DFT results

Sn3GeAsS2Cl [Pm] / PET-MAD-S 1.6 (machine-learned potential) (remark: doubtful: it includes the strain energy of another functional's geometry) / energy of mixing from Sn4AsS2Cl and Ge4AsS2Cl in the Pm structure: -26.94 meV/atom
SnGe3AsS2Cl [Pm] / DFT (LDA) (remark: doubtful: the cell and its end members may not have kept one structure) / energy of mixing from Sn4AsS2Cl and Ge4AsS2Cl in the Pm structure: 34.13 meV/atom
Sn₂Ge₂AsS₂Cl [Pm] / rev-vdW-DF2 / energy of mixing from Sn4AsS2Cl and Ge4AsS2Cl in the Pm structure: 1.465 meV/atom / hole mass (harmonic mean over directions): 0.526 m_e